First-principles data

With HSE06, we obtain for B3ON2H (Cm) a computed smallest direct gap of 6.36 eV.

With r²SCAN, we obtain for a (01-15) slab of TlSiTe3 (R-3) a surface energy per unit area of 0.1 J m⁻².